First-principles data

1. clean Ru(0001), bis(ethylcyclopentadienyl)ruthenium adsorbed on a full inhibitor layer of isopropanol (bound by iPrOH → C3H7O* + ½ H2; 3.8 per nm²), less one molecule per cell,, 1.57 nm² periodic slab model: r2SCAN+rVV10 (remark: not checked against measurements) molecular ΔE_ads (negative for binding) -0.91 eV
2. clean W(110), MoO2Cl2 adsorbed, 1.13 nm² periodic slab model: RPBE//r2SCAN+rVV10 (remark: not checked against measurements; the adsorbed molecule has a nearly broken bond) molecular ΔE_ads (negative for binding) -2.73 eV
3. amorphous SiO2 with 4.1 OH per nm², MoO2Cl2 adsorbed on a full inhibitor layer of butyl(dimethylamino)dimethylsilane (bound by SiMe2(nBu)(NMe2) + H* → SiC6H15* + C2H7N; 2.1 per nm²), 1.45 nm² cell: r2SCAN+rVV10 (remark: not checked against measurements; one patch of a glass that a learned potential made; the slab has a lower form) molecular ΔE_ads (negative for binding) -0.53 eV
4. a-Si3N4 slab terminated by NH2 (4.3 nm⁻²) and NH (4.3 nm⁻²), (benzene)(1,3-cyclohexadiene)ruthenium adsorbed, 1.16 nm² periodic slab model: optB88-vdW//r2SCAN+rVV10 (remark: not checked against measurements; one patch of a glass that a learned potential made; the slab has a lower form) molecular ΔE_ads (negative for binding) -1.04 eV
5. amorphous HfO2 with 6.7 OH per nm², tetrakis(tert-butoxo)hafnium adsorbed on a full inhibitor layer of butylphosphonic acid (bound by BuPO3H2 + OH* → PC4H10O3* + H2O; 3.3 per nm²), less one molecule per cell,, 1.19 nm² cell: HSE06-D3(BJ)//r2SCAN+rVV10 (remark: not checked against measurements; crowded by its periodic images; one patch of a glass that a learned potential made) molecular ΔE_ads (negative for binding) -1.32 eV
6. clean TiN(100) surface, bis(ethylcyclopentadienyl)ruthenium adsorbed on a full inhibitor layer of acetic acid (bound by AcOH → C2H3O2* + ½ H2; 5.6 per nm²), less one molecule per cell,, 1.78 nm² periodic slab model: optB88-vdW//r2SCAN+rVV10 (remark: not checked against measurements; its electronic state is in doubt) molecular ΔE_ads (negative for binding) -1.48 eV
7. amorphous Al2O3 with 7.2 OH per nm², H2O adsorbed on a full inhibitor layer of bis(dimethylamino)dimethylsilane (bound by SiMe2(NMe2)2 + H* → SiC4H12N* + C2H7N; 1.8 per nm²), 1.11 nm² cell: optB88-vdW//r2SCAN+rVV10 (remark: r2SCAN+rVV10 missed its lab check on layers' densities and losses; one patch of a glass that a learned potential made; the slab has a lower form) molecular ΔE_ads (negative for binding) -0.77 eV
8. bare Cu(111), pinacolborane adsorbed, 0.88 nm² cell: rev-vdW-DF2//r2SCAN+rVV10 (remark: this method missed its lab check on desorption) molecular ΔE_ads (negative for binding) -0.47 eV
9. bare Pt(111), HfCl4 adsorbed on a full inhibitor layer of acetic acid (bound by AcOH → C2H3O2* + ½ H2; 7.2 per nm²), less one molecule per cell,, 1.67 nm² cell: optB88-vdW//r2SCAN+rVV10 (remark: not checked against measurements) molecular ΔE_ads (negative for binding) -1.07 eV
10. amorphous WO3 surface bearing 4.1 OH groups per square nanometer, a model of the native oxide on W metal, MoCl5 adsorbed on a full inhibitor layer of butanethiol (bound by BuSH + OH* → C4H9S* + H2O; 4.1 per nm²), less one molecule per cell,, 1.46 nm² periodic slab model: optB88-vdW//r2SCAN+rVV10 (remark: not checked against measurements; includes a rearrangement of the surface; one patch of a glass that a learned potential made) molecular ΔE_ads (negative for binding) -1.55 eV